Simulation summary

r²SCAN+rVV10//rev-vdW-DF2 gives the reaction CO2* → CO* + O* on Ir(111) precovered with 3.9 CH per nm² (1.03 nm² cell) (remark: not checked against measurements) a reaction energy (each species adsorbed separately) of -0.51 eV.
PBEsol on HSE06 geometries predicts that an antimony-for-nitrogen substitution in beta-silicon nitride (P6$_{3}$/m) (charge state +1, total spin 1/2, N site with CN = 3 (avg. N–Si 1.74 Å), point group ≈ Cs) (remark: this charge is never the stable one) has a net spin on all the N atoms of 0.45 electrons, a net spin on all the Sb atoms of 0.32 electrons and a net spin on all the Si atoms of 0.23 electrons.